At the r2SCAN, from the optical spectrum level, tetragonal BaMg4Cd2 (P42/mnm, tetragonal) shows a free-carrier plasma energy of 4.27 eV. At the r2SCAN, from the optical spectrum level, Ca3NdTbTe3Se2 (R3m) (wavelength: 633, thickness: 10) shows a free-carrier plasma energy of 2.55 eV. At the r2SCAN, from the optical spectrum level, cubic ScOs2Ga (Fm-3m, cubic) shows a free-carrier plasma energy of 5.94 eV. According to r2SCAN, from the optical spectrum, tetragonal K2Ta2O5 (P42/mmc, tetragonal) has a free-carrier plasma energy of 3.56 eV. At the r2SCAN, from the optical spectrum level, trigonal Li15Al2N2 (P3m1, trigonal) shows a free-carrier plasma energy of 5.08 eV. According to r2SCAN, from the optical spectrum, trigonal ScCu3Al2 (P-3m1, trigonal) has a free-carrier plasma energy of 5.41 eV. At the r2SCAN, from the optical spectrum level, Mg6GaGe2 (P-62m) shows a free-carrier plasma energy of 4.26 eV. According to r2SCAN, from the optical spectrum, hexagonal Ta3S4 (P63/m, hexagonal) has a free-carrier plasma energy of 2.01 eV. According to r2SCAN+rVV10, from the optical spectrum, hexagonal Ba3La2Ge2Se4 (P63/mmc, hexagonal) has a free-carrier plasma energy of 2.28 eV. At the r2SCAN, from the optical spectrum level, tetragonal Y4BiO4Te (P4/mmm, tetragonal) shows a free-carrier plasma energy of 3.42 eV. According to r2SCAN+rVV10, from the optical spectrum, PtTe5 (P-3m1) has a free-carrier plasma energy of 2.25 eV. At the r2SCAN, from the optical spectrum level, cubic Ta2NbRh (Fm-3m, cubic) shows a free-carrier plasma energy of 3.92 eV.